| Compound | Space group | System | Functional | Remark | Result |
|---|---|---|---|---|---|
| titanium silicide TiSi | Pnma | Be in solid solution, Δμi ≤ 0 and vacancy E_f ≥ 0 as the only bounds on the rich limits, no limits from other compounds | optB86b-vdW on r²SCAN geometries | the same calculation in r2SCAN missed its lab check | activation energy for Si-vacancy-mediated diffusion at equilibrium under Ti-rich conditions, referenced to the most stable site 3.94 eV; equilibrium Ea for Si-vacancy-assisted diffusion from the ground-state site, Si-rich 5.48 eV |
| amorphous 3:2:1 indium-gallium-zinc oxide | - | O atom (bonded to 3 In and 1 Zn; 2.98 Å from the defect) at an O vacancy (charge +2; the missing O was bonded to 2 In, 1 Ga and 1 Zn; nearest metals In at 2.4 Å, In at 2.5 Å, Ga at 2.6 Å, Zn at 2.9 Å and Zn at 3.0 Å) | HSE06 on r²SCAN geometries | such values missed their lab check; a learned potential made the glass | NQCC C_Q for ¹⁷O -3.74 MHz |
| a-SiO₂ (4.1 F/nm²) | - | etch step (*O)SiF3 + NF3(g) → *ONF2 + SiF4(g) (NF3 breaking the last Si-O back bond; once the site has reacted with 1 HF), at the silicon atom originally bound to fluorine at 1.56, 1.57 and 1.57 Å and to oxygen at 1.61 Å, with the 1.61 Å bond being cleaved, 1.45 nm² slab model | r²SCAN+rVV10 | one patch of a glass that a learned potential made; one site of one small amorphous model; the surface is metastable, as it has a lower form | Si-F distance at the transition state (a bond that the reaction forms) 1.68 Å; O-N distance at the transition state (a bond that the reaction forms) 2.44 Å; scissile F–N bond length in the transition structure 2.34 Å; scissile Si–O bond length in the transition structure 1.72 Å; lower bound on the imaginary frequency of the transition state 201 1/cm |
| fcc Cu Σ5(310)[001] symmetric tilt grain boundary with substitutional Ge | - | GB coverage: 1 Ge/(0.20 nm²), loading: tension along the GB normal, T: 0 K, lateral lattice: fixed, bicrystal: 40 sites, min. width: 3.6 Å, GB spacing: 12 Å | PBEsol | not checked against measurements; usually a few % past an instability | ideal strength in tension, taken as the highest normal stress 14.8 GPa |
| Ir(111)-(2×2)-O (θ = 1/4, fcc sites) | - | Si atom (bonded to O and 3 C) of intact adsorbed SiMe3(OH), coverage = 0.98/nm2 | r²SCAN ΔSCF on r²SCAN+rVV10 geometries | its lab check passed, but had no case like this | Si 2p3/2 core-level binding energy (CLBE, Fermi-level reference, aligned to one measured peak) 100.79 eV |
| Mg,Ta-codoped polar orthorhombic HfO₂ (Pca2₁) with 6.25% Mg and 12.5% Ta on the cation sites | - | zero pressure, single Hf₂₆Ta₄Mg₂O₆₄ SQS realization, uniform (no nucleation or domain walls) switching via Pbcm with through-plane O displacement past the cations | PBEsol | the same calculation in r2SCAN+rVV10 missed its lab check; real films switch at far lower fields | Ec,int from the path's maximum slope, forward direction 17.9 MV/cm; intrinsic switching field from the maximum slope of the energy path, backward 19.7 MV/cm |
| hydroxylated monoclinic HfO₂(1̄11) with terminal and bridging OH densities of 2.3 and 2.3 nm⁻² respectively | - | band of the bend of OH bonded to two Hf (the 3rd highest in wavenumber of 5 such; 2 modes per cell) at the reacting site after the step O-H* + TiCl4 → O-TiCl3* + HCl, 1.3 nm² per periodic cell | r²SCAN+rVV10 | such values missed their lab check in r2SCAN+rVV10; the product may have lower forms | minimum harmonic wavenumber among the band's modes 919 1/cm; position of the band's highest-lying mode in the harmonic approximation 926 1/cm |
| alpha-GaN | - | interstitial Ta, total magnetic moment 1 μB for q = +2 and 0 μB for q = +1, metastable configuration at q = +1 | DD-r²SCAN | the same atoms are lower as another defect; a lower electronic state was found; such barriers missed their lab check, and real ones can be far lower | Eb (Marcus), electron capture, q = +2 0.08 eV |